DFT results

Within HSE06, Sn on Hf's site next to W on Hf's site in monoclinic HfO2 (space group P21/c) (charge -2, spin 1, about C1 symmetry, nucleus: O with 1 W at 1.99 Å, 1 Hf at 2.04 Å and 1 Sn at 2.28 Å, 1.99 Å from the atom with the most spin) is found to have an isotropic hyperfine interaction with the oxygen-17 nucleus of 0.07 MHz, an anisotropic part b of the ¹⁷O hyperfine interaction (A∥ = a_iso + 2b) of -2.67 MHz, a spin-up minus spin-down electron count in the atom's Voronoi cell of 0.064 electrons and a p contribution to the site's PAW-sphere spin magnetisation of 0.017 electrons. Within DD-PBE0 on HSE06 geometries, In on Zr's site in monoclinic ZrO2 (space group P21/c) (charge +1, spin 1, about C1 symmetry, nucleus: O with 3 Zr at 2.10 to 2.17 Å and 1 O at 2.32 Å, 5.07 Å from the atom with the most spin) (remark: a lower, rearranged state exists) is found to have an isotropic hyperfine interaction with the oxygen-17 nucleus of -22.5 MHz, an anisotropic part b of the ¹⁷O hyperfine interaction (A∥ = a_iso + 2b) of -24.7 MHz, a ¹⁷O CQ of -4.74 MHz and a spin-up minus spin-down electron count in the atom's Voronoi cell of 0.305 electrons. Within PBEsol on HSE06 geometries, the (Mg_Al–F_O) defect complex in theta-alumina (charge -1, spin 1/2, on the O site with 3 Al at a mean 1.83 Å and the Al site with 6 O at a mean 1.93 Å, about C1 symmetry, nucleus: O with 2 Al at 1.74 to 1.79 Å and 1 Mg at 1.99 Å, 3.46 Å from the atom with the most spin) (remark: this charge is never the stable one) is found to have an isotropic hyperfine interaction with the oxygen-17 nucleus of -72.5 MHz, an anisotropic part b of the ¹⁷O hyperfine interaction (A∥ = a_iso + 2b) of -4.55 MHz, a ¹⁷O CQ of -2.11 MHz and a spin-up minus spin-down electron count in the atom's Voronoi cell of 0.047 electrons.